When the titanium tungsten oxide Ti₃WO₈ (P2, No. 3) is calculated with PBEsol, the density of states within about 0.4 eV of the Fermi energy is 0.566 states/eV per atom, the spin polarization P close to the Fermi level is 32.55 %, the maximum atom-resolved spin moment is 0.679 μ_B and the alloy formation enthalpy from the Pbcn parent compounds WO₂ and TiO₂ is 47.28 meV/atom.

We ran HSE06 on anti-ThCr2Si2-type BiLa₂O₂ and found that its density of states within about 0.4 eV of the Fermi energy is 0.134 states/eV per atom.

We ran r2SCAN+D3(BJ) on Hf₃S₆Se₄Ta₂ (Cm, No. 8) and found that its density of states within about 0.4 eV of the Fermi energy is 0.312 states/eV per atom.

When a Bi atom occupying a Te lattice site (Bi_{Te}) (site 2 of 3) in a sheet of Hf₂S₃TaTe₃ (1/9 substitution) is calculated with r2SCAN+D3(BJ), the density of states within about 0.4 eV of the Fermi energy is 0.378 states/eV per atom.

We ran HSE06 on a Pd atom occupying a Cu lattice site (Pd_{Cu}) in intermetallic CuHf₂Bi₃ (P4̄m2, No. 115) (1/4 substitution) and found that its density of states within about 0.4 eV of the Fermi energy is 0.413 states/eV per atom.

We ran r2SCAN on intermetallic Ti₂RuZn (P4/mmm, No. 123) and found that its density of states within about 0.4 eV of the Fermi energy is 0.499 states/eV per atom.

We ran HSE12s on Mg5Zn (P4/mmm) and found that its density of states within about 0.4 eV of the Fermi energy is 0.353 states/eV per atom.

When a Ga atom occupying a Nb lattice site (Ga_{Nb}) in AlB2-type B₂Nb (P6/mmm, No. 191) (dopant: Ga, 6.25%) is calculated with PBEsol, the density of states within about 0.4 eV of the Fermi energy is 0.332 states/eV per atom.

We ran PBEsol on an In atom occupying a Mg lattice site (In_{Mg}) (next to 8 Mg and 4 Sc) in intermetallic Mg₅Sc₄ (I4/mmm, No. 139) (dopant: In, 10%) and found that its density of states within about 0.4 eV of the Fermi energy is 0.969 states/eV per atom.

We ran vdW-DF2 on La substituting for Sr in Sr2PdCu3Sn4 (C222) (1 in 6) and found that its density of states within about 0.4 eV of the Fermi energy is 0.455 states/eV per atom.

When a neutral V-on-Ga antisite (site 2 of 2) in V12Ga3Sn (Pmmm) (32-atom cell) is calculated with r2SCAN, the density of states within about 0.4 eV of the Fermi energy is 1.210 states/eV per atom.

We ran r2SCAN on W substituting for Nb (site 2 of 2) in TaNb2N3 (Imm2) (1 in 8) and found that its density of states within about 0.4 eV of the Fermi energy is 0.100 states/eV per atom.

When a neutral Ca vacancy (site 2 of 2) in Ca8Sb5P (I-4) (28-atom cell) is calculated with PBEsol, the density of states within about 0.4 eV of the Fermi energy is 0.364 states/eV per atom.

We ran vdW-DF3-opt1 on tetragonal C₂Y and found that its density of states within about 0.4 eV of the Fermi energy is 0.261 states/eV per atom.

We ran PBEsol on intermetallic Sr₂Ca₆IrPd (Fm3̄m, No. 225) and found that its density of states within about 0.4 eV of the Fermi energy is 0.724 states/eV per atom.

When the neutral Ba vacancy (V_{Ba}) (12-fold site) in barium rhodium oxide Ba₃Rh₂O₇ (I4/mmm, No. 139) (24-atom supercell) is calculated with rMS-RPBEl, the density of states within about 0.4 eV of the Fermi energy is 0.482 states/eV per atom, the spin polarization P close to the Fermi level is -50.39 %, the total spin magnetic moment of the cell is 6.154 μ_B and the maximum atom-resolved spin moment is 0.800 μ_B.

We ran rVV10 on Cl substituting for Se (site 2 of 3) in ZrMoSe3Te (P3m1) (1 in 12) and found that its density of states within about 0.4 eV of the Fermi energy is 0.651 states/eV per atom.

When a Mg atom occupying a Mn lattice site (Mg_{Mn}) in manganese palladium sulfide MnPd₅S (P4/mmm, No. 123) (1/4 substitution) is calculated with r2SCAN+rVV10, the density of states within about 0.4 eV of the Fermi energy is 0.375 states/eV per atom, the spin polarization P close to the Fermi level is 9.93 %, the total spin magnetic moment of the cell is 14.94 μ_B and the maximum atom-resolved spin moment is 4.397 μ_B.

We ran HSE06 on a Hf atom occupying a Mo lattice site (Hf_{Mo}) (site 2 of 2) in ordered W₀.₂Mo₀.₈Rh (P4/mmm, No. 123) (dopant: Hf, 25%) and found that its density of states within about 0.4 eV of the Fermi energy is 0.512 states/eV per atom.

When Li substituting for Zn in MgTiZn2 (P4/mmm) (1 in 16) is calculated with r2SCAN, the density of states within about 0.4 eV of the Fermi energy is 0.536 states/eV per atom.

We ran PBEsol on a Ge atom occupying a Si lattice site (Ge_{Si}) (8-fold site) in strontium silicide Sr₃Si₅ (P31m, No. 157) (1/15 substitution) and found that its density of states within about 0.4 eV of the Fermi energy is 0.329 states/eV per atom.

When the neutral F vacancy (V_{F}) (site 3 of 3) in silver rhodium fluoride AgRhF₅ (C2/c, No. 15) (28-atom supercell) is calculated with PBEsol, the density of states within about 0.4 eV of the Fermi energy is 0.680 states/eV per atom, the spin polarization P close to the Fermi level is -25.26 %, the total spin magnetic moment of the cell is 2.648 μ_B and the maximum atom-resolved spin moment is 0.344 μ_B.

When a neutral Ti-on-Zr antisite in ZrTiN2 (P-3m1) (32-atom cell) is calculated with r2SCAN-L, the density of states within about 0.4 eV of the Fermi energy is 0.373 states/eV per atom.

When the strontium rhodium nickel antimonide Sr₂Rh₄NiSb₃ (P4̄m2, No. 115) is calculated with r2SCAN+rVV10, the density of states within about 0.4 eV of the Fermi energy is 0.709 states/eV per atom, the spin polarization P close to the Fermi level is -14.03 % and the maximum atom-resolved spin moment is 0.799 μ_B.

When neutral O in an interstitial position (Oᵢ) in titanium platinum selenide Ti₃PtSe₆ (R3̄, No. 148) (30-atom supercell) is calculated with HSE12s (remark: doubtful: the average over energy may be far from the value at the Fermi level itself, and can even change the other way), the density of states within about 0.4 eV of the Fermi energy is 0.321 states/eV per atom.

When intermetallic Zr₃TaMn₈ (Cm, No. 8) is calculated with r2SCAN (remark: doubtful), the density of states within about 0.4 eV of the Fermi energy is 0.952 states/eV per atom, the spin polarization P close to the Fermi level is -9.58 % and the maximum atom-resolved spin moment is 3.148 μ_B.

We ran SCAN on B20 NiSi and found that its density of states within about 0.4 eV of the Fermi energy is 0.322 states/eV per atom.

We ran HSE06 on S substituting for C in rock-salt ZrC (Fm-3m) (1 in 16) and found that its density of states within about 0.4 eV of the Fermi energy is 0.140 states/eV per atom.

We ran vdW-DF3-opt1 on the neutral Ga vacancy (V_{Ga}) (3-fold site) in intermetallic YGa₆ (P4/nbm, No. 125) (28-atom supercell) and found that its density of states within about 0.4 eV of the Fermi energy is 0.286 states/eV per atom.

When a Nb atom occupying a Zr lattice site (Nb_{Zr}) in zirconium titanium indium boride ZrTi₂InB (P2/m, No. 10) (1/6 substitution) is calculated with r2SCAN, the density of states within about 0.4 eV of the Fermi energy is 0.644 states/eV per atom.

When the neutral N vacancy (V_{N}) in B₂La₂N₂NiRh (P4̄m2, No. 115) (32-atom supercell) is calculated with r2SCAN, the density of states within about 0.4 eV of the Fermi energy is 0.332 states/eV per atom.

When the scandium gallium nitride Sc₆Ga₂N (Fm3̄m, No. 225) is calculated with LDA, the density of states within about 0.4 eV of the Fermi energy is 0.863 states/eV per atom.